First-principles data

- amorphous In-Ga-Zn oxide (In:Ga:Zn = 2:3:1), Zn atom (bonded to 4 O; 2.03 Å from the defect) at an O vacancy (charge 0; the missing O was bonded to 1 In, 1 Ga and 1 Zn; nearest metals Ga at 1.4 Å, Zn at 2.0 Å, In at 2.0 Å, In at 3.3 Å and Zn at 3.4 Å): HSE06 on r2SCAN geometries (remark: such values missed their lab check; a learned potential made the glass; the sign means little, as η is near 1) ⁶⁷Zn quadrupole coupling C_Q (eQV_zz/h) -18.5 MHz
- α-cristobalite SiO2(101) surface with 4.9 single silanol groups per nm², Ta atom (in C10H29N4Ta; bonded to 4 N, and to O of the surface) of reacted Ta(NtBu)(NMe2)3 (turned into C10H29N4Ta (with H2 from the slab, on O)), θ = 0.61 nm⁻²: r2SCAN+rVV10 (remark: other products may be lower) min. Ta-N bond distance 1.76 Å, longest Ta-N bond distance 2.27 Å, Ta–O(surf) bond length 1.96 Å, vertical offset Δz from the highest non-H atom of the pre-adsorption surface 1.9 Å
- the reaction Cu(acac)2* → Cu(CH3C(O)CHC(CH2)O)(acac)* + H* on Al-terminated θ-CuAl2(001), acac: acetylacetonate: optB88-vdW//rev-vdW-DF2 (remark: this method puts whole depositions too far uphill; a bond is so stretched that an adsorbate may be little more than its pieces; the surface itself rearranges) surface reaction energy ΔE, each adsorbate in its own cell -0.89 eV
- bare Ru(0001), band of the C-H stretch of CH3 bonded to N (the higher in wavenumber of 2 such; 2 modes per cell) at the reacting site before the step NMe2* + H* → HNMe2 (earlier: HNMe2 dissociates at a bond to H), 1.0 nm² cell: DFT-PBEsol (remark: not checked against measurements) IR intensity per cell with the field normal to the surface 40 km/mol
- amorphous 1:3:6 indium-gallium-zinc oxide, O atom (neighbours Zn at 1.93 Å (which has 4 O), Zn at 2.02 Å (5 O), Zn at 2.05 Å (4 O), In at 2.12 Å (5 O)), non-defective cell, melt-quench realization 3: LAK ΔSCF on r2SCAN geometries (remark: not checked against measurements; a learned potential made the glass) core-electron binding energy shift ΔCEBE of O 1s from the O mean in the defect-free film -0.88 eV
- reaction Mo((CH3)3CN)2(N(CH3)2)2* → Mo((CH3)3CN)2(N(CH3)2)* + N(CH3)2* on Mo(110) precovered with 9.1 NH per nm², 1.75 nm² surface supercell: rev-vdW-DF2 (remark: this method missed its lab check on clean surfaces' barriers; it may split as it lands; the layer rearranges into a higher form than its reference, and a lower one may exist) forward barrier Ea,fwd, referenced to the adsorbed reactant 0.81 eV
- amorphous Al2O3 with 7.2 OH/nm², reaction nPrCOOH → C4H7O2* + H* (by O-H scission; nPrCOOH = butanoic acid), 1.11 nm² surface unit cell: HSE06-D3(BJ)//r2SCAN+rVV10 (remark: r2SCAN+rVV10 missed its lab check on barriers; one patch of a glass that a learned potential made; the slab has a lower form) Ea from the adsorbed state 0.39 eV, transition-state energy referenced to the reactants at infinite separation -1.11 eV
- gas-phase dissociation MoCp(OH)2 → Mo(OH)2 + Cp: r2SCAN-D4//ωB97X-D3(BJ) (remark: not checked against measurements; a ground state's spin is unsure) BDE at 0 K 3.32 eV
- gas-phase ion-pair dissociation e⁻ + SiCl(OSiH3) → Si(OSiH3)⁺ + Cl⁻ + e⁻: PBE0-D3(BJ)//ωB97X-D3(BJ) (remark: not checked against measurements) thermochemical threshold at 0 K 7.46 eV
- Cu (space group Fm-3m), ruthenium impurity atom on the (100) facet, (9 -1 1) vicinal slab, no reconstruction, steps ∥ [011], terraces 11.4 Å across, 1 step-bound Ru adatom/7.6 Å of step: DFT-PBEsol magnetic moment on the Ru atom 1.5 μB
- gaseous Ge(OAc)2: PBE0-D3(BJ) molecular dipole 1.69 D, HOMO eigenvalue -7.33 eV, calculated ΔE_HOMO-LUMO 6.70 eV, ZPVE 270.3 kJ mol⁻¹, standard absolute molar entropy, 298 K 435 J/(mol K), harmonic wavenumber of the strongest infrared band 1485 cm-1
- a-InGaZnO4 cooled at a rate of 3 × 10¹² K/s, O atom (neighbours Ga at 1.82 Å (which has 4 O), Zn at 1.98 Å (5 O), Zn at 2.03 Å (4 O), In at 2.24 Å (6 O); 2.3 Å from the defect) at an O vacancy (charge +2; the missing O was bonded to 2 Ga and 2 Zn; nearest metals Ga at 2.1 Å, Zn at 2.2 Å, Zn at 2.3 Å, Ga at 2.3 Å and In at 3.4 Å): r2SCAN with a full core hole (remark: such values missed their lab check; a learned potential made the glass) ΔE_onset (O K-edge XAS, relative to the same atom without the defect) -0.20 eV, shift in the center of gravity of the O K-edge absorption relative to the same atom without the defect -0.32 eV
- Sr-doped tetragonal (P42/nmc) HfO2 with Sr on 6.25% of cation sites and compensating vacancies on 3.12% of O sites, 0 GPa, Hf30Sr2O62 quasirandom supercell, single configuration: DFT (LDA) (remark: the same calculation in r2SCAN+rVV10 missed its lab check; the tetragonal cell is distorted, and is tetragonal only on average) total energy difference with respect to the polar Pca2_1 polymorph -21.2 meV per formula unit
- an O vacancy in amorphous In-Ga-Zn oxide (In:Ga:Zn = 1:4:1), mean over 7 sites with 1 In + 2 Ga around the O site: hybrid DFT (HSE06) (remark: a learned potential made the glass; not checked against measurements; the RPA puts such levels lower in energy; some of its traps are shallow in r2SCAN, and may ionise in a larger cell) transition level (2+/0) below Ec 0.12 eV, thermodynamic transition level ε(+2/0) measured downwards from the CBM, after any downhill hop in each charge state 0.09 eV, EC − ε(+2/0), both charge states at one site 0.24 eV
- amorphous Ga-Zn-O with Ga:Zn = 5:1, Ga atom (neighbours O at 1.86, 1.87 and 1.88 Å; H at 1.55 Å; nearest metal Ga at 2.81 Å; 1.55 Å from the defect) at an O vacancy holding one H (charge +1; as H on metal; the missing O was bonded to 3 Ga; nearest metals Ga at 2.0 Å, Ga at 2.4 Å, Ga at 2.5 Å, Ga at 3.1 Å and Zn at 3.5 Å): LAK ΔSCF on r2SCAN geometries (remark: not checked against measurements; a learned potential made the glass; without the cell's charged background, about 0.2 eV higher per unit of positive charge) core-electron binding energy shift ΔCEBE of Ga 2p from the Ga mean in the defect-free film -0.13 eV
- Ge(SiH3)2F-SiH3 + HO2⁻ reaction in aqueous solution (Ge–Si bond oxidation, SiGe cluster model), with 3 extra water molecules treated explicitly, 1 mol L⁻¹ etchant, oxidation via a multistep mechanism: LC-ωPBE-D3(BJ)/SMD//B3LYP-D4 (remark: this method missed its lab check) complexation free energy at 25 °C (reactant complex minus separated reactants) 9.0 kJ mol⁻¹, G_rel of the first intermediate (uncleaved bond) at 25 °C, referenced to the free reactants 6.3 kJ mol⁻¹, free energy of the second transition state (Ge–Si bond breaking) relative to the isolated reactants at 25 °C 31.9 kJ mol⁻¹, ΔG(separated reactants → intermediate 2) at 25 °C (bond cleavage with no replacement) 11.4 kJ mol⁻¹, Gibbs energy of the third transition state relative to the separated reactants (Ge-O forms and O-O breaks, 25 °C) 57.4 kJ/mol, ΔG of the product complex vs. separated reactants (25 °C) -449.8 kJ mol⁻¹
- clean c-TaN(100) with a distorted structure, C atom (in C4F2; bonded to F and C, and to N of the surface) of reacted hexafluorobutadiene (split into C4F2 (on N and Ta) and 4 × F (on Ta)), θ = 0.65 nm⁻²: PBEsol ΔSCF on r2SCAN+rVV10 geometries (remark: its lab check passed, but had no case like this; the thin slab distorts; the surface is metastable, as it has a lower form; the slab is probably too thin, so it may be 0.4 eV off; other products may be lower) binding energy Eb of the carbon 1s level with respect to the Fermi energy after calibration to one experimental line 286.73 eV
- aqueous cleavage of the Si-Si bond of Si(OSiH3)(SiH3)(OH)-SiH3 (a cluster model of silicon with oxygen) by HF, with 3 extra explicit water molecules and 1 M etchant, via an associative route: PBE0-D3(BJ)/SMD//B3LYP-D4 (remark: this method missed its lab check; the change with temperature is unreliable) log10(k_Eyring/s⁻¹) per bond at 80 °C with 1 mol/L etchant -0.1
- surface reaction SiIOCH(CH2N(CH3)2)(CH3)(ads) → dmap(ads) + SiI(ads) on δ-Ni2Si(100) (Ni termination, b < a < c), dmap: 1-dimethylamino-2-propoxide: harmonic transition-state theory on RPBE//rev-vdW-DF2 (remark: further bonds break past the saddle) base-10 logarithm of the forward reaction rate constant in s⁻¹ at 200 °C -0.3, base-10 logarithm of the forward reaction rate constant in s⁻¹ at 300 °C 1.9, base-10 logarithm of the forward reaction rate constant in s⁻¹ at 400 °C 3.5
- dissociative electron attachment to gas-phase AlOF yielding O⁻ and AlF: PBE0-D3(BJ)//ωB97X-D3(BJ) (remark: not checked against measurements) thermochemical threshold at 0 K 2.59 eV
- adlayer of MoCp on Si-terminated hexagonal MoSi2(10-11), 1.78 nm² surface supercell: RPBE//rev-vdW-DF2 (remark: not checked against measurements; the surface itself rearranges; may be far too high, as forms that rebuild the surface were set aside) mean reaction energy per adsorbate for forming the adlayer from Mo(s), CH4(g) and H2(g), at 3.9 nm⁻² 6.40 eV
- isolated neutral Ar–Re atom pair, lowest electronic state found, classical scattering, repulsive part of the potential, Re projectile on a stationary Ar target, lab-frame energy: scalar-relativistic r2SCAN (remark: not checked against measurements) nuclear stopping cross-section εn at an incident energy of 566 eV 698 eV Å², nuclear stopping cross-section εn at an incident energy of 1698 eV 1300 eV Å², nuclear stopping cross-section εn at an incident energy of 5661 eV 2340 eV Å², nuclear stopping cross-section εn at an incident energy of 16984 eV 3620 eV Å²
- polar orthorhombic (Pca21) HfO2 with Ca on 3.12% of the cation sites and compensating vacancies on 1.56% of the O sites, (111) film at -3% biaxial strain, one quasi-random Hf31CaO63 cell, uniform polarization reversal with oxygen crossing the cation planes, through Pbcm: r2SCAN+rVV10 anion switching displacement relative to the cations (mean) 0.651 Å, Z* of an anion averaged over its travel -2.02 e
- NH2/NH-terminated amorphous Si3N4 (4.3 NH2/nm², 4.3 NH/nm²), reaction [C4H10N]H* + Hf(NMe2)4 → [C4H10N]Hf(NMe2)3* + HNMe2 (Hf(NMe2)4 = tetrakis(dimethylamido)hafnium) at a full inhibitor layer of butylamine (bound by BuNH2 → C4H11N*; 1.7 per nm²), less one molecule per cell,, 1.16 nm² periodic slab, gas held at 10 Pa: transition-state theory on rev-vdW-DF2//r2SCAN+rVV10 (remark: not checked against measurements; its edge-sharing tetrahedra may be unusually reactive; one patch of a glass that a learned potential made; the slab has a lower form; with estimated vibrations) common logarithm of the forward reaction rate coefficient (per second, from the adsorbed state) at 250 °C 6.4